Calculated properties

DFT (r2SCAN) run on Au4InSb3 (Cmmm), -1.5% biaxial strain in the (010) plane finished: a-axis lattice constant = 7.947 Å, lattice parameter b = 11.49 Å, lattice parameter c = 3.963 Å, ρ = 11.64 g/cm³, mean nearest-neighbour distance = 2.805 Å, minimum first-shell distance around Au = 2.804 Å
hybrid DFT (HSE06) run on rosiaite-type NiSb2O6 (P-31m) (remark: doubtful: it includes the strain energy of another functional's geometry) finished: formation enthalpy = -1.41 eV atom⁻¹
DFT (r2SCAN) run on CuCr2IO6 (R3) finished: ρ = 5.968 g/cm³, mean nearest-neighbour distance = 1.998 Å, a-axis lattice constant = 5.304 Å, lattice parameter c = 13.37 Å, average of the 6 shortest interatomic distances from the Cr site = 1.997 Å
hybrid DFT (HSE06) run on WOCl2 (C2/m), P = 6 GPa finished: electronic DOS in a window of about ±0.2 eV centered on the Fermi energy = 0.174 states/eV per atom